hexagonal Cr2CN (space group P-6m2) (-4.5% axial strain in the [0001] direction) was studied in SevenNet-l3i5 (machine-learned potential), where its volume equals 8 Å³/atom.